Q: What does r2SCAN+rVV10 give for a loss peak (mostly the O-H stretch of weakly hydrogen-bonded OH bonded to Si) in the infrared difference spectrum (after less before, reacting groups only, field normal to the surface, 20 cm-1 line width) of the step O-SiMe3* + BCl3 → O-BCl2* + SiMe3Cl (earlier: SiMe3(NMe2) binds at O-H and loses NMe2 as HNMe2) on α-cristobalite SiO2(101) with 4.9 single silanols per nm² (1.6 nm² cell) (remark: such values missed their lab check in r2SCAN+rVV10; the product may have lower forms)?
A: The ω$_{harm}$ is 3692 1/cm.